With r²SCAN+rVV10, we obtain for Ac₃Ge₂C₁₂ (#164) an enthalpy of formation of -0.2 eV atom⁻¹.
With r²SCAN+rVV10, we obtain for Ba₆O (#148) an enthalpy of formation of -0.8 eV atom⁻¹.
Calculations on Sr₇GdMn₈Se₈O₄₈ (#1) with r²SCAN+U yield an enthalpy of formation of -1.8 eV atom⁻¹.
With r2SCAN, we obtain for Ti4Hg2InC3 (R3m) an enthalpy of formation of -0.7 eV atom⁻¹.
Calculations on YAgThTe4 (P2/m) with r²SCAN+D4 yield an enthalpy of formation of -1.2 eV atom⁻¹.
With r2SCAN, we obtain for Sc3ZrC2NHF (R3m) an enthalpy of formation of -1.6 eV atom⁻¹.
With r2SCAN, we obtain for RbGaF₃ (#129) an enthalpy of formation of -2.7 eV atom⁻¹.
Calculations on WPd2 (I4/mmm) with r2SCAN yield an enthalpy of formation of 0.1 eV atom⁻¹.
With r2SCAN, we obtain for V₂SiO₄ (#74) an enthalpy of formation of -2.6 eV atom⁻¹.
With r²SCAN+rVV10, we obtain for Ba2AgP (Fm-3m) an enthalpy of formation of -0.8 eV atom⁻¹.
Calculations on Pd₁₅Se₂ (#115) with r2SCAN yield an enthalpy of formation of -0.1 eV atom⁻¹.
With r²SCAN+rVV10, we obtain for Ca₄Bi₄UO₁₃ (#83) an enthalpy of formation of -2.3 eV atom⁻¹.
With r2SCAN, we obtain for Mg₂Ti₃Pd₁₉Au₄ (#12) an enthalpy of formation of -0.5 eV atom⁻¹.
With r2SCAN, we obtain for Y2Se3 (Immm) an enthalpy of formation of -2.2 eV atom⁻¹.
With r2SCAN, we obtain for Zn₂Si₅O₁₂ (#5) an enthalpy of formation of -2.7 eV atom⁻¹.
Calculations on ZnAl₂GeAs₄ (#111) with r2SCAN yield an enthalpy of formation of -0.4 eV atom⁻¹.